DFT results

| compound | space group | system | theory | result |
|---|---|---|---|---|
| monoclinic In1 S2 Sc4 | P2₁/m, monoclinic | substitutional Se impurity at the S site (Se(S)), substitution level 1/8 | r²SCAN | unit cell dimension a 3.702 Å; b-axis lattice constant 12.68 Å; c-axis lattice parameter 6.482 Å; mean dopant-site bond length (CN = 6) 2.642 Å; relative change in volume per atom 1.139 % |
| tetragonal Co1 Ga4 Rh3 | P4/mmm, tetragonal | (110) slab, t_film = 4.2 Å | r²SCAN | magnetization M 0.2 μB per atom |
| Ga2Te5 | I4/m | (101) surface, 15.4 Å film | PET-MAD-S 1.6+D3(BJ) (machine-learned potential) | surface formation energy 0.4 J/m2 |
| hexagonal Cu2 La1 Ni3 | P6/mmm, hexagonal | neutral La vacancy (V(La)), supercell of 36 atoms | r2SCAN+SOC | electronic DOS in a window of about ±0.4 eV centered on the Fermi energy 0.807 states/eV per atom |
| tetragonal Nb5 Ru3 | P4/mmm, tetragonal | (110) slab, t_film = 4.5 Å | HSE06 | calculated bandgap energy 0.0 eV |
| hexagonal La2 Ni1 Pd1 Sb2 | P-6m2, hexagonal | (11-20) slab, t_film = 9.0 Å | HSE06 | calculated bandgap energy 0.6 eV |
| orthorhombic Cu1 Fe1 Pd3 | Cmcm, orthorhombic | (001) slab, t_film = 3.9 Å | LDA | magnetization M 0.9 μB per atom |
| YZrZn2 | Fm-3m | (110) surface, 7.2 Å film | r²SCAN | surface formation energy 1.4 J/m2 |